First-principles data

We ran HSE06@PBE on TaNbO5(010) surface (P2_1/m) (7.7 Å film) and found that its calculated smallest direct gap is 5.038 eV. We ran PBEsol on WC-type molybdenum phosphide(11-20) surface (14.6 Å film) and found that its electronic density of states near the Fermi level (within about 0.2 eV) is 0.709 states/eV per atom. When a sheet of Sb4Ga2Se6Te3 (Cm) (2 layers) is calculated with PBE+D3(BJ) (remark: doubtful), the E_vac − E_CBM is 4.12 eV. We ran LDA on a neutral Si vacancy (site 2 of 8) in GeSi2 (Cm) (36-atom cell) and found that its calculated HOMO-LUMO gap is 0.000 eV. We ran PBEsol on Ru2PtNi(11-20) surface (P3m1) (6.7 Å film) and found that its average nearest-neighbor distance ⟨dNN⟩ is 2.486 Å, its slab thickness between the outermost nuclei is 5.336 Å and its shortest interatomic contact is 2.377 Å. When I substituting for Te (next to 1 Hf and 2 Ta) in HfTaTe4 (P2/m) (25% I) is calculated with r2SCAN+SOC, the electronic density of states near the Fermi level (within about 0.4 eV) is 0.596 states/eV per atom. When a (010)-oriented slab of Hg2ZnTe3 (about 13 Å thick ({110} on the underlying cubic axes)) is calculated with HSE06@PBE, the ionisation energy is 5.22 eV. We ran PBE+D3(BJ) on a two-dimensional (2D) nanosheet of ordered InSe0.5S0.5 (P-3m1) (3 layers) (remark: doubtful) and found that its E_vac − E_CBM is 4.65 eV.